DFT results

formula & case & method & remark & NQCC C_Q for ¹⁷O [MHz] \\
\hline
amorphous InGaZnO4 of low density (5.24 g/cm³) & O atom (bonded to 2 In and 1 Ga at 1.86 to 2.16 Å), defect-free, quenched sample 7 & LAK on r2SCAN geometries & such values missed their lab check; a learned potential made the glass & 5.32 \\